First-principles data

1. CoCu (Pm-3m, cubic): GGA-PBEsol density 9.362 g/cm³, mean distance to the nearest neighbour 2.416 Å, lattice constant a 2.790 Å, mean distance from the Cu site to its 8 nearest neighbours 2.416 Å
2. Cd₂ZnSe₂Te (I-4m2, tetragonal): r²SCAN volume 28.4 Å³/atom
3. HfSnS₄ (P-3m1, trigonal): rVV10 (remark: doubtful) hole mass (harmonic mean over directions) 1.391 m_e
4. N-Nb2O5 (C2/m), +3% biaxial strain in the (100) plane: optB86b-vdW hole mass (harmonic mean over directions) 8.840 m_e